First-principles data

Sb2Te3, recoiling Te atom, tetradymite structure, bonded to 3 Sb, 140-atom cell at 0 K, at r2SCAN+rVV10's lattice, kicked about 3° off [10-10], 64° from pointing at a bonded neighbour, on a line that passes 1.8 Å from the Sb atom 4.9 Å ahead, one trajectory after a recoil of 8.29 eV / r2SCAN molecular dynamics / kinetic energy of the struck atom (at 79.27 fs) 2.73 eV / kinetic energy of the struck atom (at 120.41 fs) 0.64 eV / kinetic energy of the struck atom (at 180.41 fs) 0.21 eV / kinetic energy of the struck atom (at 262.91 fs) 0.12 eV / kinetic energy of the struck atom (at 397.91 fs) 0.03 eV / kinetic energy of the struck atom (at 592.91 fs) 0.04 eV